rev-vdW-DF2 predicts that an ordered monolayer of the sulfonic acid C8H18O3S (R-SO3H → RSO3* + H*, R = octyl, H* on a surface anion) on bare MgO(100) surface (coverage 3.79 molecules nm⁻², 1 per surface cell) (remark: not checked against measurements) has a reaction energy per molecule (from the uncoated surface and the gas, negative if favourable) of -2.29 eV and a reaction energy per area (from the uncoated surface and the gas, negative if favourable) of -8.7 eV/nm².